r²SCAN run on Ag2Zn2Al3 [P21/c, no. 14] finished: mean atomic volume = 17 Å3/atom
r²SCAN run on Hf2Co6B [Fm-3m, no. 225] finished: mean atomic volume = 12 Å3/atom
r2SCAN+rVV10 run on Sr3AsN [Imma, no. 74] finished: mean atomic volume = 26 Å3/atom
r²SCAN run on Y2ScMg [Cmmm] finished: mean atomic volume = 29 Å3/atom
r²SCAN run on Zr2FeNiSb2 [R3m, no. 160] finished: mean atomic volume = 19 Å3/atom
r2SCAN+rVV10 run on Cs2ReI6 [Fm-3m, no. 225] finished: mean atomic volume = 41 Å3/atom
r²SCAN run on Y5Pd4Al [P4/mmm, no. 123] finished: mean atomic volume = 22 Å3/atom
r2SCAN+U run on Fe2Cr(PO4)3 [R-3c, no. 167] finished: mean atomic volume = 12 Å3/atom
r2SCAN+U run on Ac2ZnCrO6 [P4/mmm] finished: mean atomic volume = 12 Å3/atom
r²SCAN run on Y3CoAl3 [C2/m, no. 12] finished: mean atomic volume = 22 Å3/atom
r²SCAN run on CrNi3Pt [C2/m, no. 12] finished: mean atomic volume = 12 Å3/atom
r2SCAN+rVV10 run on Cs5RuO4F2 [Amm2, no. 38] finished: mean atomic volume = 25 Å3/atom
r²SCAN run on Mg3Ni2In4 [C2/m, no. 12] finished: mean atomic volume = 20 Å3/atom
r²SCAN run on Y6BiAs3S2 [C2/m, no. 12] finished: mean atomic volume = 25 Å3/atom
r²SCAN run on FrTaN2 [Fd-3m] finished: mean atomic volume = 22 Å3/atom
r2SCAN+U run on Zn2Fe7O12 [I41/amd, no. 141] finished: mean atomic volume = 11 Å3/atom
r²SCAN run on CaAuSi [P-6m2, no. 187] finished: mean atomic volume = 22 Å3/atom
r2SCAN+U run on Na2Ni2TeO6 [C2/m, no. 12] finished: mean atomic volume = 12 Å3/atom
r²SCAN run on ErMgAg [P-62m, no. 189] finished: mean atomic volume = 23 Å3/atom
r²SCAN run on SrNiSn4 [Cmcm, no. 63] finished: mean atomic volume = 25 Å3/atom
r²SCAN run on FePdPtAu [P4mm, no. 99] finished: mean atomic volume = 15 Å3/atom
r2SCAN+rVV10 run on ordered Ba0.5Ca0.5LaSe2 [P2/m, no. 10] finished: mean atomic volume = 29 Å3/atom
r2SCAN+U run on Mn2ZrNbO8 [Cmmm] finished: mean atomic volume = 11 Å3/atom
r²SCAN run on Y5Au2In [I4/mcm, no. 140] finished: mean atomic volume = 27 Å3/atom
r2SCAN+rVV10 run on Y3Se [P-6m2] finished: mean atomic volume = 29 Å3/atom
r2SCAN+rVV10 run on La7GaCl12 [R-3] finished: mean atomic volume = 31 Å3/atom
r2SCAN+U run on EuCu(CO3)2 [C2/c] finished: mean atomic volume = 11 Å3/atom
r²SCAN run on Zn2Al7 [P-31m, no. 162] finished: mean atomic volume = 16 Å3/atom
r2SCAN+rVV10 run on C19H12BrN3O2 [P-1, no. 2] finished: mean atomic volume = 11 Å3/atom
r²SCAN run on Mg4Ir2AlSi [P-6m2, no. 187] finished: mean atomic volume = 17 Å3/atom
r2SCAN+rVV10 run on KHgPdCl6 [C2] finished: mean atomic volume = 28 Å3/atom
r2SCAN+rVV10 run on Na3AgNp2Te6 [C2/m, no. 12] finished: mean atomic volume = 31 Å3/atom